Computed values

According to r2SCAN+rVV10, Ca2ReO5(CN) (P1) has a net magnetization of 0.00 μ_B/atom. At the r2SCAN+rVV10 level, rhombohedral YCaC (R3m) shows a net magnetization of 0.00 μ_B/atom. According to DFT-r2SCAN, hexagonal NaB2 (P6/mmm) has a net magnetization of 0.00 μ_B/atom. According to r2SCAN+rVV10, TlAuSe (Cmcm) has a net magnetization of 0.00 μ_B/atom. According to DFT-r2SCAN, monoclinic N3H12Ga2P3O12 (C2/c) has a net magnetization of 0.00 μ_B/atom. At the r2SCAN+rVV10 level, orthorhombic NaCsO (Pnma) shows a net magnetization of 0.00 μ_B/atom. According to DFT-r2SCAN, orthorhombic Zn3Cu (Cmcm) has a net magnetization of 0.00 μ_B/atom. At the rev-vdW-DF2 level, trigonal Zn2AsPSe6 (P31m) shows a net magnetization of 0.00 μ_B/atom. At the r2SCAN+rVV10 level, orthorhombic TaHgS2 (Pbcm) shows a net magnetization of 0.00 μ_B/atom. At the DFT-r2SCAN level, hexagonal GaAuLi (P6_3/mmc) shows a net magnetization of 0.00 μ_B/atom. According to DFT-r2SCAN, orthorhombic silver(I) nitrite (Imm2) has a net magnetization of 0.00 μ_B/atom. At the r2SCAN+rVV10 level, tetragonal CaLi2TeI2 (I4/mmm) shows a net magnetization of 0.00 μ_B/atom.